Calculated properties

gallium nitride (GaN), H-Li pair (H_i–Li_Ga), charge +1, spin 1, about Cs symmetry, nucleus: Ga with 4 N at 1.91 to 1.99 Å and 1 Li at 2.59 Å, 1.99 Å from the atom with the most spin, mean of 2 alike; r2SCAN on HSE06 geometries (remark: the isotropic part lacks core polarization; in a test radical the isotropic part was over 25% off the all-electron value); Fermi contact term for ⁶⁹Ga: -49.9 MHz; b(⁶⁹Ga) (axial hf term, A∥ = a + 2b): 0.77 MHz
β-gallium(III) oxide, In-Ca pair (InGa–CaGa), charge +1, spin 1, on the Ga site with 6 O at a mean 2.00 Å and the Ga site with 6 O at a mean 2.00 Å, about C1 symmetry, nucleus: Ga with 6 O at 1.92 to 2.08 Å, 2.08 Å from the atom with the most spin; HSE06 (remark: the isotropic part lacks core polarization); Fermi contact term for ⁶⁹Ga: -20.5 MHz; b(⁶⁹Ga) (axial hf term, A∥ = a + 2b): -0.25 MHz
gallium arsenide (GaAs), Sn-N pair (SnGa–NAs), charge 0, spin 1/2, about C3v symmetry, nucleus: Ga with 1 N at 2.03 Å and 3 As at 2.47 to 2.52 Å, 2.03 Å from the atom with the most spin, mean of 3 alike; DD-PBE0 on HSE06 geometries (remark: a mean over unlike nuclei or directions; the isotropic part lacks core polarization); Fermi contact term for ⁶⁹Ga: 46.1 MHz; b(⁶⁹Ga) (axial hf term, A∥ = a + 2b): 3.52 MHz